## Co2PdPtNi8 (C2/m)
DFT-r2SCAN results
remark: doubtful: the cells may be in different spin or electronic states, so their differences needn't come from the stated change
ΔE_mix vs. Cmmm CoPdNi4 and Cmmm CoPtNi4: -1.622 meV per atom